Q: What does r2SCAN give for an O atom (of a hydroxyl; neighbours Zn at 1.93 Å (which has 4 O), Zn at 1.98 Å (5 O); H at 0.973 Å; 0.97 Å from the defect) at interstitial H (charge -1; as a hydroxyl; nearest metals Zn at 2.4 Å, Zn at 2.6 Å, In at 2.8 Å, Zn at 3.2 Å and In at 3.3 Å) in low-density a-InGaZnO₄ model with ρ = 5.53 g·cm⁻³ (remark: not checked against measurements; a learned potential made the glass; metals trap two of the electrons, and in HSE06 such forms are almost never as stable as charge +1; without the cell's charged background, about 0.2 eV higher per unit of positive charge; with the core hole its sign may differ)?
A: The initial-state O 1s core-level shift (CLS) from the mean O binding energy in the defect-free film is -0.03 eV and the initial-state chemical shift of the O 1s XPS binding energy from the same atom's defect-free value is 0.33 eV.